Computed values

PtTi4S10 (#12), under biaxial strain of +2% in the (001) plane by rev-vdW-DF2 → atomic volume 19 Å^3/atom
TaZrHfTiSe8 (#8), external pressure of 1 GPa by rev-vdW-DF2 → atomic volume 23 Å^3/atom